Computed values

r²SCAN molecular dynamics run on α-cristobalite SiO2(101) with 4.9 OCH3 per nm², recoil ejection of CH3 from the surface, kick along the outward normal to the group CH3 as a whole, which has 1 C-O bond to the surface and whose C lies 1.02 Å below the highest atom, 1.63 nm² cell at 0 K (remark: not checked against measurements) finished: estimated outward kinetic energy of the ejected CH₃ after a recoil of 6.186 eV = 0.09 eV, estimated outward kinetic energy of the ejected CH₃ after a recoil of 6.608 eV = 0.78 eV